Computed values

atomic Cl adsorbed on Si-terminated tetragonal MoSi2(112) precovered with 3.6 (Cp) per nm², A = 1.65 nm² by rev-vdW-DF2 (remark: the search may have missed a lower arrangement of the layer) => net Bader charge on the adsorbate -0.73 e, work function change on adsorption 0.13 eV, highest harmonic wavenumber of the adsorbate 282 cm-1
SiH2Cl adsorbed on Co/Si-terminated CoSi(100) precovered with 1.3 iPr-amd per nm², 1.56 nm² cell, iPr-amd: N,N'-diisopropylacetamidinate by rev-vdW-DF2 => net Bader charge on the adsorbate -0.18 e, work function change on adsorption 0.07 eV, highest harmonic wavenumber of the adsorbate 2099 cm-1
SiH4 adsorbed on Si-terminated Mo3Si(110) precovered with 7.4 Br per nm², 1.35 nm² cell by rev-vdW-DF2 => net Bader charge on the adsorbate 0.00 e, work function change on adsorption -0.02 eV, highest harmonic wavenumber of the adsorbate 2181 cm-1
tmeda adsorbed on Si-terminated NiSi2(111) precovered with 5.2 Cl per nm², 1.15 nm² cell, tmeda: tetramethylethylenediamine by rev-vdW-DF2 => net Bader charge on the adsorbate 0.10 e, work function change on adsorption -0.93 eV, highest harmonic wavenumber of the adsorbate 3097 cm-1
SiHCl₃/r-TiO₂(110) (clean), molecular adsorption, coverage 0.87 nm⁻² by r²SCAN+rVV10 (remark: at best metastable, as a reacted form is lower in r2SCAN+rVV10) => net Bader charge on the adsorbate 0.06 e, vacuum level shift on adsorption -0.49 eV
H₂ on the Al/Ni-terminated (110) surface of NiAl at an initial I coverage of 7.5 atoms nm⁻², A = 0.94 nm² by rev-vdW-DF2 => net Bader charge on the adsorbate -0.01 e, work function change on adsorption 0.00 eV, highest harmonic wavenumber of the adsorbate 4274 cm-1
SiH₃ adsorbed on I-precovered Mo(321) with 6.3 I atoms per nm², A = 1.11 nm² by rev-vdW-DF2 => net Bader charge on the adsorbate -0.54 e, work function change on adsorption -0.07 eV, highest harmonic wavenumber of the adsorbate 2073 cm-1
SiH2(NHtBu)2 adsorbed on Si0.5Ge0.5(100), with OH on each dimer's Si and H on its Ge, on alternate sides of the row, molecular adsorption, coverage 0.41 nm⁻² by r²SCAN+rVV10 (remark: one random arrangement of the alloy) => net Bader charge on the adsorbate 0.09 e, vacuum level shift on adsorption -0.22 eV
Cl(ads) on Ru(0001) predosed with O to 9.8 atoms per nm², A = 1.02 nm² by rev-vdW-DF2 => net Bader charge on the adsorbate -0.39 e, work function change on adsorption -0.13 eV, highest harmonic wavenumber of the adsorbate 253 cm-1
N₂ adsorption complex on clean Al(111), molecular adsorption, coverage 0.91 nm⁻² by r²SCAN+rVV10 (remark: some Bader basins are ill defined) => net Bader charge on the adsorbate -0.02 e
atomic O adsorbed on Rh(111) precovered with 1.9 (MeCp) per nm², A = 1.57 nm² by rev-vdW-DF2 => net Bader charge on the adsorbate -0.79 e, work function change on adsorption 0.15 eV, highest harmonic wavenumber of the adsorbate 479 cm-1
Ti(C₆H₆)₂ adsorbed on Si-terminated C54 TiSi₂(111) with 8.8 × 10¹⁴ atoms/cm² of predeposited Si, A = 1.82 nm² by rev-vdW-DF2 (remark: the search may have missed a lower arrangement of the layer) => net Bader charge on the adsorbate 0.66 e, work function change on adsorption -1.41 eV, highest harmonic wavenumber of the adsorbate 3127 cm-1
Al(CH3CH(CH2)CH3)3 adsorbed on Al-terminated RuAl(100) precovered with 1.9 tmm per nm², 1.61 nm² cell, tmm: trimethylenemethane by rev-vdW-DF2 => net Bader charge on the adsorbate -0.09 e, work function change on adsorption -0.29 eV, highest harmonic wavenumber of the adsorbate 3005 cm-1
iPrOH adsorbed on hydroxylated monoclinic HfO2(-111), with 2.3 terminal OH, 2.3 bridging OH and 2.3 H2O per nm², molecular adsorption, coverage 0.76 nm⁻² by r²SCAN+rVV10 => net Bader charge on the adsorbate 0.03 e, vacuum level shift on adsorption -0.50 eV
I_ad on the Si-terminated TaSi₂(101̄2) slab already carrying 15.7 F adatoms per nm², A = 1.53 nm² by rev-vdW-DF2 (remark: the surface itself rearranges; the layer rearranges into a lower form than its reference; the layer has a lower arrangement that the search missed; the search may have missed a lower arrangement of the layer; may include a further rebuilding of the surface) => net Bader charge on the adsorbate -0.36 e, work function change on adsorption -0.17 eV, highest harmonic wavenumber of the adsorbate 150 cm-1
SiH₂Cl₂ adsorbed on silicon-terminated PtSi(011) (lattice axes b < a < c) with a precoverage of 15.8 Si per nm², A = 1.58 nm² by rev-vdW-DF2 (remark: the search may have missed a lower arrangement of the layer) => net Bader charge on the adsorbate -0.04 e, work function change on adsorption -0.07 eV, highest harmonic wavenumber of the adsorbate 2211 cm-1
ZrCl₄/TiC(100), clean surface, molecular adsorption, coverage 0.82 nm⁻² by r²SCAN+rVV10 => net Bader charge on the adsorbate -0.52 e, work function change on adsorption 0.53 eV
adsorbed AlH(acac) on the platinum (111) surface, acac: acetylacetonate by rev-vdW-DF2 (remark: a pose with a barely broken bond is lower; some starts fell apart, so it may be short-lived) => net Bader charge on the adsorbate 0.72 e, work function change on adsorption (one adsorbate per 1.29 nm²) -0.75 eV, highest harmonic wavenumber of the adsorbate 3045 cm-1
SiH₂CH₃* on CoSi₂(111) (Si-terminated) with 5.4 Co per nm² pre-adsorbed, A = 1.12 nm² by rev-vdW-DF2 => net Bader charge on the adsorbate 0.11 e, work function change on adsorption -0.33 eV, highest harmonic wavenumber of the adsorbate 3043 cm-1
WOCl₄ on the Si-precovered (14.5 atoms nm⁻²), Si-terminated tetragonal WSi₂(112) surface, A = 1.24 nm² by rev-vdW-DF2 (remark: the surface itself rearranges; the layer rearranges into a lower form than its reference; the search may have missed a lower arrangement of the layer) => net Bader charge on the adsorbate -2.03 e, work function change on adsorption 0.73 eV, highest harmonic wavenumber of the adsorbate 678 cm-1
[CH3][N]1[Si]2[N]([CH3])[C]12[CH3] adsorbed on Ni/Si-terminated NiSi(010) (axes b < a < c) by rev-vdW-DF2 => net Bader charge on the adsorbate 0.44 e, work function change on adsorption (one adsorbate per 1.16 nm²) -1.70 eV, highest harmonic wavenumber of the adsorbate 3050 cm-1